Computed values

Crystal & Symmetry & Case & experiment & Theory & Computed band gap [eV] \\
\hline
Co₃CuInSb & P3m1 & - & - & N12 & 0.00 \\
C₉H₅N & P-1 & - & - & HSE06+D3(BJ) & 3.80 \\
NbIrCo₂ & Amm2 & +2% uniaxial deformation along [010], cell otherwise fixed & - & mBEEF & 0.00 \\
C₈H₆O₂ & P2₁/c & - & - & GW (G0W0@PBEsol) & 5.01 \\
LaHfP₂ & R-3m & - & - & hybrid DFT (HSE06) & 0.00 \\
BaRu₂Sb₂ & I4/mmm & - & - & hybrid DFT (HSE06) & 0.00 \\
ZrSn₂Te₆ & P-31c & - & - & HSEsol & 0.00 \\
MgCd₅Te₆ & P3m1 & lattice parameters set to MgZn₅Te₆ values & - & MN15 & 3.21 \\
layered LiCrO₂ & R-3m & antiferromagnetic order between adjacent (0001) planes & - & PBE0 & 5.28 \\
Hf2CoGe2 & C2/m & at 15 GPa & - & DFT (PBEsol) & 0.00 \\
RhSn2 & Cmce & -2% uniaxial strain along [100] & unstrained RhSn2 (C16, I4/mcm): band gap = 0 eV (a metal, no gap) & hybrid DFT (HSE06) & 0.00 \\
YNbSe₄ & C2/c & ε_biax = +2.25% in the (100) plane, all other strains zero & - & hybrid DFT (HSE06) & 0.59 \\